First-principles data

| compound | space group | case | theory | remark | result |
|---|---|---|---|---|---|
| LaPtAlGe | Cmcm, no. 63 | uniaxial [010] strain of -2% | AM05 | - | N(E) within ~0.2 eV of E_F 0.618 states/eV per atom |
| In2Ge2S7 | Fd-3m | at 4 GPa | DFT-HSE06 | - | theoretical E_g 0.00 eV |
| Ba5Mn5O13 | P4/m | - | DFT-PBEsol | - | volume per atom 13.3 A^3/atom |
| MoCo | Pnma, no. 62 | - | DFT-HSE06 | - | volume per atom 12.5 A^3/atom |
| WCrIr6 | P4/mmm, no. 123 | - | MS2 | - | N(E) within ~0.2 eV of E_F 0.525 states/eV per atom; spin polarization around the Fermi energy 37.54 %; largest single-site spin moment (m_max) 2.245 Bohr magnetons |
| ZrPt2Se6 | C2/m | - | r²SCAN+D3(BJ) | - | E_form -0.77 eV/atom |
| SbTlF6 | R-3 | - | DFT-r2SCAN | - | E_form -2.47 eV/atom |
| Ba2Rh2Zn | R-3m, no. 166 | - | DFT-PBEsol | doubtful | lattice parameter c 28.27 Å; mean NN distance 2.707 Å; largest Rh–ligand distance in the first coordination shell 2.884 Å |
| Hg2Sn2Se3Te | Amm2, no. 38 | - | r²SCAN+SOC | - | theoretical E_g 0.00 eV |
| In6Al2P3As5 | R3m | - | TASK | - | theoretical E_g 1.29 eV |
| trirutile-type lithium hexafluorotitanate | - | under an applied pressure of 9 GPa | DFT-HSE06 | - | theoretical E_g^dir 6.808 eV |
| Zr3NbIn2C2 | P3m1 | - | DFT-HSE06 | - | volume per atom 17.5 A^3/atom |
| In2GaSe2S | P3m1 | at 1.5 GPa | r²SCAN50 | - | theoretical E_g^dir 3.520 eV |
| BiPTe | Pnma, no. 62 | - | PET-MAD-S 1.6 (machine-learned potential) | - | incompressibility 25 GPa |
| carbon bisulfide | Pbcn, no. 60 | - | r²SCAN+rVV10 | - | theoretical E_g 3.01 eV |
| Nb4AlN3 | P6_3/mmc, no. 194 | - | MACE-MPA-0 (machine-learned potential) | - | E_form -0.83 eV/atom |
| Ac2SeTeF2 | P-3m1 | - | DFT-HSE06 | - | incompressibility 75 GPa |
| Sr4AuZn3 | Pmm2, no. 25 | - | r²SCAN+rVV10 | - | E_form -0.34 eV/atom |
| SrAuSe2 | C2/m, no. 12 | - | DFT-PBEsol | doubtful: the cells may differ in a second way, such as a distortion that only some of them made, so their differences needn't come from the stated change | softest optical mode frequency at q = 0 (negative if unstable) 44.56 cm^-1 |
| MgCeNi2P2 | P-3m1, no. 164 | - | DFT-HSE06 | - | E_form -1.05 eV/atom |
| Ag5In2Sn2 | P-3m1, no. 164 | under an applied pressure of 0.5 GPa | DFT-PBEsol | doubtful: the average over energy may be far from the value at the Fermi level itself, and can even change the other way | N(E) within ~0.2 eV of E_F 0.279 states/eV per atom |
| Rb2NbBr2I4 | C2/m, no. 12 | - | DFT-PBEsol | - | N(E) within ~0.2 eV of E_F 0.980 states/eV per atom |
| C14H8Se2 | Pbca | - | rVV10 | - | average electron effective mass 2.27 m_0 |
| Pt3S2Se2Te2 | P3m1 | +1.5% uniaxial strain along [11-20] | r²SCAN+rVV10 | - | N(E) within ~0.2 eV of E_F 0.235 states/eV per atom; strain energy E_s 1.745 meV atom⁻¹; σ (uniaxial, tension positive) 1.671 GPa |